First-principles data

Formula & Space group & System & Method & Remark & Result \\
\hline
the gas-phase reaction Sc(iPrCp)3 → Sc(iPrCp)2 + iPrCp & - & - & a collision-limit estimate on r²SCAN-D4//PBE0-D3(BJ) & not checked against measurements & log10 of an upper bound on the high-pressure rate constant in s⁻¹ (200 °C) -9.1; log10 of an upper bound on the high-pressure rate constant in s⁻¹ (300 °C) -3.6; log10 of an upper bound on the high-pressure rate constant in s⁻¹ (400 °C) 0.2 \\
Si-terminated fluorite NiSi2(111) / 4 atomic planes of bcc Ta(110) / Si-terminated fluorite NiSi2(111) junction & - & listed from the bottom up, matched at 5:8:5 surface cells, strained by up to 1.2%, each crystal's close-packed rows turned from the last one's by 25° then 25°, the two leads aligned & PBEsol & the same calculation in r2SCAN missed its lab check; an idealized interface & work of adhesion (between the Ta and the upper NiSi2) 3.43 J/m² \\
Mo(CH$_2$CHCHCH$_2$)$_3$(g) + 3 CH$_3$CH(CH$_3$)OH(g) → Mo(s) + 3 CH$_3$C(CH$_3$)O(g) + 6 C$_2$H$_4$(g) & - & - & optB88-vdW//rev-vdW-DF2 & this method missed its lab check, putting depositions too far uphill & electronic reaction energy 2.19 eV; reaction free energy with each gas at 1 bar (200 °C) -2.66 eV; reaction free energy with each gas at 1 bar (300 °C) -3.56 eV; reaction free energy with each gas at 1 bar (400 °C) -4.46 eV \\
Si(100)-(2×1), with one OH and one H on each dimer, and every OH on the same side of the row & - & F atom (bonded to Si of the surface; one of 2 alike) of reacted F2 (split into 2 × F (on Si)), coverage 0.85 per nm² & r²SCAN ΔSCF on r²SCAN+rVV10 geometries & other products may be lower & core-level F 1s binding energy (from the vacuum level of the adsorbate-free surface, calibrated to one measured line) 690.06 eV \\
a free-standing (112) film of 8 cation layers cut from tetragonal (P42/nmc) ZrO2 & - & indexed on a 3.6 × 3.6 × 5.2 Å cell, with 3 HF taken up on each face per 37 Å² cell & one-shot HSE06 on r²SCAN+rVV10 orbitals and geometries & not checked against measurements; it may have no barrier to the lower form; only metastable & surface energy (mean of both faces, relative to the crystal and free HF at 0 K) -1.0 J/m2; energy relative to the bulk monoclinic (P21/c) phase and free HF at 0 K -184.2 meV per cation; energy change from the bare film (per HF taken up, negative if favorable) -1.984 eV \\
alpha-Al2O3 & R-3c & Sb on Al's site, charge -1, spin 1/2, about C3 symmetry, nucleus: Al with 6 O at 1.85 to 2.00 Å, 4.63 Å from the atom with the most spin, mean of 3 alike & r²SCAN on HSE06 geometries & - & quadrupole coupling eQVzz/h of ²⁷Al 2.53 MHz; net spin on the atom (in its Voronoi cell) 0.002 electrons \\
Nb & Im-3m & free-standing 0.99 nm diameter [111] nanowire, 12 atoms per repeat, 300 K, current along the wire & RPBE on rescaled r²SCAN geometries & not checked against measurements; the relaxation wasn't fully converged; functionals differ widely on its moments & ballistic conductance (Fermi level shifted by -0.2 eV) 8.48 G₀; ballistic conductance (Fermi level shifted by -0.1 eV) 12.0 G₀; ballistic conductance (Fermi level shifted by +0.1 eV) 9.83 G₀; ballistic conductance (Fermi level shifted by +0.2 eV) 10.9 G₀ \\
NiSi & Pnma, no. 62 & $\mathrm{N_{i}}$, most stable site, N next to 2 Si and 3 Ni, N taken from N2 gas & RPBE on rescaled r²SCAN geometries & not checked against measurements & solution energy (without zero-point energy) 2.23 eV; solution energy (with zero-point energy from r2SCAN) 2.27 eV \\
interlayer of chlorine (8.2 atoms/nm²) sandwiched between the Al-terminated and Al$_2$-terminated (110) surfaces of θ-phase CuAl$_2$ & - & listed from the bottom up, close-packed rows parallel & PBEsol & the same calculation in r2SCAN missed its lab check; an idealized interface; a small or negative work is unsure & work of separation (at the weakest cut) 0.01 J/m² \\
Lu-substituted polar orthorhombic HfO$_2$ with Lu on 12.5% of cation sites and 3.12% of the O sites vacant to compensate it & - & stress-free, one quasi-random Hf28Lu4O62 cell, single domain, axis 1 the long one and 3 along the polarization as counted from fluorite & r²SCAN+rVV10 & not checked against measurements & elastic constant C11 358 GPa; elastic constant C22 394 GPa; elastic constant C33 398 GPa; elastic constant C23 135 GPa; elastic constant C13 118 GPa; elastic constant C12 152 GPa \\
gas-phase dissociative ionization e⁻ + CoCp2 → CoCp + Cp⁺ + 2 e⁻ & - & - & PBE0-D3(BJ)//ωB97X-D3(BJ) & not checked against measurements; a ground state's spin is unsure & thermochemical threshold energy at 0 K 11.76 eV \\
rutile-structured TiO$_2$ with 1 aluminum substituted for titanium and 1 interstitially incorporated hydrogen per 8 formula units & - & lowest arrangement found, (110) film at -2% biaxial strain, space group P1, the ideal rutile cell's axes a ≤ b & LDA & the same calculation in r2SCAN+rVV10 missed its lab check; the cell is polar, so this may be a frozen ferroelectric's response; r2SCAN+rVV10 missed a lab check of how strain shifts anatase's soft mode; undoped rutile TiO2 comes out much too soft & soft-mode frequency along a 151 cm-1; soft-mode frequency along b 135 cm-1; soft-mode frequency along c 289 cm-1; soft-mode share of the ionic permittivity along a 0.32; soft-mode share of the ionic permittivity along b 0.11; soft-mode share of the ionic permittivity along c 0.38 \\